- hcp Ru (41-53) twin boundary: r²SCAN (remark: this method missed its lab check) grain boundary energy 2.193 J/m², excess volume per area 0.33 Å
- the (20-23)[1-210] symmetric tilt grain boundary in hcp Re: GGA-PBEsol (remark: the same calculation in r2SCAN missed its lab check) grain boundary energy 1.619 J/m²